Simulation summary

LaPd4Te2 in P4_2/mnm | r2SCAN meta-GGA | theoretical VBM–CBM gap: 0.0 eV
Mn3VO6 in Cmc21 | HSE06 hybrid DFT | theoretical VBM–CBM gap: 3.0 eV
YNb2Ga2 in I4/mmm | r2SCAN meta-GGA | theoretical VBM–CBM gap: 0.0 eV
Cs2BaPb2S4 in C2/m | HSE06 hybrid DFT | theoretical VBM–CBM gap: 1.9 eV
Sr2Ru3O8 in C2/m | HSE06 hybrid DFT | theoretical VBM–CBM gap: 1.9 eV
BaZr(BO3)2 in R-3 | HSE06 hybrid DFT | theoretical VBM–CBM gap: 6.1 eV
Ba2BiZnO6 in Fm-3m | HSE06 hybrid DFT | theoretical VBM–CBM gap: 0.0 eV
K4HgPu3O12 in P-1 | r2SCAN+U | theoretical VBM–CBM gap: 1.1 eV